Simulation summary

Q: What does optB88-vdW//r2SCAN+rVV10 give for the reaction O-H* + Ti(NMe2)4 → O-Ti(NMe2)3* + HNMe2 (Ti(NMe2)4 = tetrakis(dimethylamido)titanium) at a full inhibitor layer of acetic acid (bound by AcOH + OH* → C2H3O2* + H2O; 3.4 per nm²), less one molecule per cell, on amorphous SiO2 surface with an OH density of 4.1 nm⁻² (A = 1.45 nm² per cell) (remark: not checked against measurements; from a constrained structure, not a true saddle; one patch of a glass that a learned potential made; the slab has a lower form)?
A: The transition-state energy (relative to the separated reactants) is -1.12 eV, the activation barrier (from the adsorbed state) is -0.03 eV and the shift of the transition-state energy by the inhibitor (inhibited less uninhibited surface, each at its best site) is 0.53 eV.